At the DFT-r2SCAN level, an O atom (bonded to 2 Ga and 1 Zn; 3.66 Å from the defect) at an O vacancy holding one H (charge -1; as H on metal; the missing O was bonded to 1 In and 2 Zn; nearest metals Zn at 1.9 Å, In at 2.2 Å, Zn at 2.4 Å, Ga at 3.0 Å and Zn at 3.5 Å) in amorphous InGaZnO4 (a-InGaZnO4) (remark: not checked against measurements; a learned potential made the glass; metals trap two of the electrons, and in HSE06 such forms are almost never as stable as charge +1; without the cell's charged background, about 0.2 eV higher per unit of positive charge; with the core hole its sign may differ) shows an initial-state ΔBE(O 1s) vs. the O mean in the defect-free film of 0.12 eV and an initial-state chemical shift of the O 1s XPS binding energy from the same atom's defect-free value of 0.00 eV.